First-principles data

Q: What does MACE-MPA-0 (machine-learned potential) give for a neutral Te vacancy in HgZn3Se3Te (P3m1) (32-atom cell, from the pure elements)?
A: The defect formation energy is 0.29 eV.

Task: estimate the GGA-PBEsol result for Si substituting for As (site 2 of 2) in InGa2P2As (P3m1) (1 in 6).
Answer: substitution energy 1.35 eV

Task: estimate the GGA-PBEsol result for UFe₄Sn₂ (P4₂/mnm) (remark: doubtful).
Answer: volume 16.0 Å³/atom

Task: estimate the r²SCAN result for Ag₂Fe₂Rh₈Al₃Ga (I4/mmm).
Answer: density of states within about 0.4 eV of the Fermi level 0.447 states/eV per atom, spin polarisation near the Fermi level -19.45 % and largest spin moment on one atom 3.391 μB

Q: What does PET-OMat-S (machine-learned potential) give for WMoPd₄ (P4/mmm)?
A: The lowest optical phonon at the zone centre (negative if imaginary) is 60.67 cm⁻¹.

Task: estimate the HSE result for In-site Si in LaIn₂Sn (P4/mmm) (on 1 of 16 sublattice sites).
Answer: density of states within about 0.4 eV of the Fermi level 0.429 states/eV per atom

Q: What does r²SCAN give for a neutral Si-on-Pd antisite in CaPd₂SiP (I4mm) (calculated in a cell of 25 atoms)?
A: The density of states within about 0.4 eV of the Fermi level is 0.340 states/eV per atom.

Q: What does GGA-PBEsol give for Fe2Ru3Co4Ni (Pm)?
A: The mean distance from Fe to its 8 nearest neighbours is 2.366 Å and the mean distance from Ru to its 8 nearest neighbours is 2.558 Å.

Task: estimate the HSE result for Mg substituting for Sc in LaScP (I4/mmm) (1 in 10).
Answer: substitution energy 0.07 eV

Task: estimate the r2SCAN+rVV10 result for Zr-site W in Y₃Zr₂N₄ (P-3m1) (on 1 of 8 sublattice sites).
Answer: substitution energy 3.99 eV

Q: What does GGA-PBEsol give for O-site As (5-fold site) in Cs₃ReO₄ (Imm2) (6.25% As-doped) (remark: doubtful: differences from other cells or methods may come from unequal k-meshes, smearings or other settings)?
A: The largest spin moment on one atom is 0.333 μB.

Task: estimate the HSE result for the (010) InGa₃AsSb₃ surface (Cm) (slab thickness = 13.8 Å).
Answer: work function 4.30 eV

Task: estimate the HSE result for the (100) BaMg₂As₂ surface (I4/mmm) (slab thickness = 12.9 Å).
Answer: ionization energy 4.12 eV

Task: estimate the r2SCAN+SOC result for the (001) A15 Mo surface (slab thickness = 8.1 Å).
Answer: surface energy 2.99 J/m2
Experiment gives Mo (bcc, Im-3m) a mean surface energy of 2.2 J/m².

Task: estimate the optPBE-vdW result for ScAg2Zn (P4mm).
Answer: density of states within about 0.4 eV of the Fermi level 0.648 states/eV per atom

Q: What does GGA-PBEsol give for the (010) Mg₄La₂PtAg surface (Amm2) (slab thickness = 11.0 Å)?
A: The surface energy is 1.02 J/m2.